DFT results

compound  symmetry  case  functional  density of states within about 0.2 eV of the Fermi energy [states/eV per atom]
ordered Zr$_{0.5}$Ti$_{0.5}$Si$_2$  F222  (110) surface, 8.6 Å film  PBE  0.643
W$_2$CSi  P$\bar{6}$m2  (11$\bar{2}$0) surface, 8.9 Å film  r²SCAN  0.369
CuAl3  P-3m1  -  PBE+D3(BJ)  0.325
CrB-type SrSi  Cmcm  (001) surface, 6.1 Å film  PBEsol  1.063
ordered W$_{0.5}$Mo$_{0.5}$  Cmmm  (010) surface, 11.1 Å film  RPBE  0.729
MgHg$_2$  I4/mmm  (110) surface, 5.5 Å film  PBE  0.399
In$_2$BP$_2$As  I$\bar{4}$m2  (100) surface, 5.7 Å film  PBE  0.167
TiGePTe$_2$  R3m  2D sheet, 1 layer  LDA  0.441
rock salt InN  -  (110) surface, 9.8 Å film  revPBE+D3(BJ)  0.140
Ti$_3$S$_4$  P6$_3$/m  (0001) surface, 5.0 Å film  PBE  0.870
ThSi2-type BaGe$_2$  I4$_1$/amd  -  r²SCAN  0.360
NbSSe  R3m  2D sheet, 2 layers  LDA  0.899